[ωB97M-V//r2SCAN+rVV10] YF3 surface with (010) orientation, reaction Y* + 3 F* + 2 H(Me2amd)(g) → Y vacancy + YF(Me2amd)2(g) + 2 HF(g) (Me2amd = N,N'-dimethylacetamidinate) at a top Y atom (originally bonded to 8 F), 1.66 nm² cell (remark: r2SCAN+rVV10 missed its lab check on which materials etch): energy change of the overall reaction per etched atom = 7.04 eV
[r2SCAN+rVV10] a-AlOF, reaction Al* + 3 F* + 3 Hhfac(g) → Al vacancy + Al(hfac)3(g) + 3 HF(g) at a top Al atom (originally bonded to 4 F and 2 O), in a rebuilt form of the surface, 1.39 nm² cell (remark: this method missed its lab check on which materials etch; one site of one small amorphous model): energy change of the overall reaction per etched atom = 4.03 eV
[RPBE//r2SCAN+rVV10] β-ZrF4(-111), reaction Zr* + 4 F* + Sn(acac)2(g) → Zr vacancy + ZrF3(acac)(g) + SnF(acac)(g) at a top Zr atom (originally bonded to 6 F), 1.80 nm² cell (remark: r2SCAN+rVV10 missed its lab check on which materials etch): energy change of the overall reaction per etched atom = 0.06 eV
[rev-vdW-DF2//r2SCAN+rVV10] ZnF2(110) + 1 ZnF2 unit, reaction Zn* + 2 F* + 2 CH4(g) → Zn(CH3)2(g) + 2 HF(g) at the added Zn atom (originally bonded to 5 F), 1.65 nm² cell (remark: r2SCAN+rVV10 missed its lab check on which materials etch): energy change of the overall reaction per etched atom = 3.47 eV
[RPBE//r2SCAN+rVV10] fluorinated m-ZrO2(-111) with 18.0 F/nm², reaction Zr* + 4 F* + 2 CH3OH(g) → Zr vacancy + ZrF2(OCH3)2(g) + 2 HF(g) at a top Zr atom (originally bonded to already come out onto the surface, 6.4 Å from its site, and has 6 F), in a rebuilt form of the surface, 1.33 nm² cell (remark: r2SCAN+rVV10 missed its lab check on which materials etch; the surface has many rebuilt forms, and lower ones may exist; the surface is metastable, as it has a lower form): energy change of the overall reaction per etched atom = 1.82 eV
[rev-vdW-DF2//r2SCAN+rVV10] Ga2O3(010) (β phase, bare surface), reaction Ga* + 3 CH3COOH(g) → Ga vacancy holding 3 H + Ga(CH3COO)3(g) at a top Ga atom (originally bonded to 3 O), 1.37 nm² cell (remark: r2SCAN+rVV10 missed its lab check on which materials etch; the surface is metastable, as it has a lower form): energy change of the overall reaction per etched atom = -3.28 eV
[RPBE//r2SCAN+rVV10] ZrF4(s) (C2/c), etch reaction ZrF4(s) + 4 HCOOH(g) → Zr(HCOO)4(g) + 4 HF(g) (remark: only r2SCAN+rVV10 has a lab check's verdict): energy change of the overall reaction per etched atom = 2.22 eV
[r2SCAN+rVV10] InF3 surface with (01-12) orientation, reaction In* + 3 F* + 3 H2(g) → In vacancy + InH3(g) + 3 HF(g) at a top In atom (originally bonded to 6 F), 1.17 nm² cell (remark: this method missed its lab check on which materials etch): energy change of the overall reaction per etched atom = 6.40 eV
[RPBE//r2SCAN+rVV10] fluorinated α-Al2O3(0001) with 15.3×10¹⁴ F/cm², reaction Al* + 3 F* + CH3CN(g) → Al vacancy + AlF3(CH3CN)(g) at a top Al atom (originally bonded to 3 O and 3 F), 1.37 nm² cell (remark: not checked against measurements): energy change of the overall reaction per etched atom = 1.31 eV
[HSE06-D3(BJ)//r2SCAN+rVV10] MgF2(110), reaction Mg* + 2 F* + 2 PMe3(g) → Mg vacancy + MgF2(PMe3)2(g) at a top Mg atom (originally bonded to 5 F), 1.58 nm² cell (remark: not checked against measurements): energy change of the overall reaction per etched atom = 3.97 eV
[ωB97M-V//r2SCAN+rVV10] adsorbate-free In2O3(111) (bixbyite), reaction In* + 3 Hacac(g) → In vacancy holding 3 H + In(acac)3(g) at a top In atom (originally bonded to 5 O), 1.78 nm² cell (remark: r2SCAN+rVV10 missed its lab check on which materials etch): energy change of the overall reaction per etched atom = -1.20 eV
[HSE06-D3(BJ)//r2SCAN+rVV10] α-AlF3(01-12) at its fivefold-coordinated site, reaction Al* + 3 F* + Sn(acac)2(g) → Al vacancy + AlF2(acac)(g) + SnF(acac)(g) at a top Al atom (originally bonded to 5 F), 1.92 nm² cell (remark: r2SCAN+rVV10 missed its lab check on which materials etch): energy change of the overall reaction per etched atom = 3.81 eV
[r2SCAN+rVV10] fluorinated m-ZrO2(-111) with 18.0 F/nm², reaction Zr* + 4 F* + CH4(g) → Zr vacancy + ZrF3(CH3)(g) + HF(g) at a top Zr atom (originally bonded to already come out onto the surface, 6.4 Å from its site, and has 6 F), in a rebuilt form of the surface, 1.33 nm² cell (remark: this method missed its lab check on which materials etch; the surface has many rebuilt forms, and lower ones may exist; the surface is metastable, as it has a lower form): energy change of the overall reaction per etched atom = 4.92 eV
[r2SCAN+rVV10] NiCl2 surface with (10-14) orientation, reaction Ni* + 2 Cl* + 2 SMe2(g) → Ni vacancy + NiCl2(SMe2)2(g) at a top Ni atom (originally bonded to 5 Cl), 1.44 nm² cell (remark: not checked against measurements; another spin state is close in energy): energy change of the overall reaction per etched atom = 1.03 eV
[rev-vdW-DF2//r2SCAN+rVV10] HfF4(100), reaction Hf* + 4 F* + Hhfac(g) → Hf vacancy + HfF3(hfac)(g) + HF(g) at a top Hf atom (originally bonded to 6 F), 1.52 nm² cell (remark: r2SCAN+rVV10 missed its lab check on which materials etch): energy change of the overall reaction per etched atom = 2.68 eV
[ωB97M-V//r2SCAN+rVV10] fluorinated wurtzite ZnO(10-10), with 11.9 F per nm², reaction Zn* + 2 F* + 2 SiH4(g) → Zn vacancy + ZnH2(g) + 2 SiH3F(g) at a top Zn atom (originally bonded to 4 F and 1 O), 1.34 nm² cell (remark: r2SCAN+rVV10 missed its lab check on which materials etch; the surface is metastable, as it has a lower form): energy change of the overall reaction per etched atom = 1.33 eV
[ωB97M-V//r2SCAN+rVV10] LaF3 surface with (0001) orientation, reaction La* + 3 F* + 2 HNMe2(g) → La vacancy + LaF(NMe2)2(g) + 2 HF(g) at a top La atom (originally bonded to 9 F), 1.33 nm² cell (remark: r2SCAN+rVV10 missed its lab check on which materials etch): energy change of the overall reaction per etched atom = 9.59 eV
[rev-vdW-DF2//r2SCAN+rVV10] CuCl2(001), reaction Cu* + 2 Cl* + en(g) → Cu vacancy + CuCl2(en)(g) (en = ethylenediamine) at a top Cu atom (originally bonded to 4 Cl), 1.67 nm² cell (remark: not checked against measurements; a lower magnetic state may exist; its electronic state is in doubt): energy change of the overall reaction per etched atom = 1.23 eV
[HSE06-D3(BJ)//r2SCAN+rVV10] fluorinated m-HfO2(-111) with 18.3 F/nm², reaction Hf* + 4 F* + CF3COOH(g) → Hf vacancy + HfF3(CF3COO)(g) + HF(g) at a top Hf atom (originally bonded to already come out onto the surface, 6.3 Å from its site, and has 6 F), in a rebuilt form of the surface, 1.31 nm² cell (remark: r2SCAN+rVV10 missed its lab check on which materials etch; the surface has many rebuilt forms, and lower ones may exist; the surface is metastable, as it has a lower form): energy change of the overall reaction per etched atom = 2.90 eV
[r2SCAN+rVV10] rutile SnO2(110) fluorinated to a coverage of 9.3 F atoms/nm², reaction Sn* + 4 F* + HCOOH(g) → Sn vacancy + SnF3(HCOO)(g) + HF(g) at a top Sn atom (originally bonded to 5 O and 1 F), 1.29 nm² cell (remark: this method missed its lab check on which materials etch; sensitive to the slab's thickness): energy change of the overall reaction per etched atom = 5.72 eV
[HSE06-D3(BJ)//r2SCAN+rVV10] AgCl surface with (100) orientation, reaction Ag* + Cl* + CH4(g) → Ag vacancy + Ag(CH3)(g) + HCl(g) at a top Ag atom (originally bonded to 4 Cl), 1.81 nm² cell (remark: r2SCAN+rVV10 missed its lab check on which materials etch; the whole slab distorted, so it may not be the real surface): energy change of the overall reaction per etched atom = 4.43 eV
[rev-vdW-DF2//r2SCAN+rVV10] CoCl2(s) (R-3m), etch reaction CoCl2(s) + 2 pyridine(g) → CoCl2(py)2(g) (py = pyridine) (remark: only r2SCAN+rVV10 has a lab check's verdict): energy change of the overall reaction per etched atom = -0.57 eV
[rev-vdW-DF2//r2SCAN+rVV10] GaF3(s) (R-3c), etch reaction GaF3(s) + 3 CH4(g) → Ga(CH3)3(g) + 3 HF(g) (remark: only r2SCAN+rVV10 has a lab check's verdict): energy change of the overall reaction per etched atom = 5.06 eV
[ωB97M-V//r2SCAN+rVV10] a-HfOF2, reaction Hf* + 4 F* + CH4(g) → Hf vacancy + HfF3(CH3)(g) + HF(g) at a top Hf atom (originally bonded to 6 F), 1.39 nm² cell (remark: r2SCAN+rVV10 missed its lab check on which materials etch; one site of one small amorphous model): energy change of the overall reaction per etched atom = 5.26 eV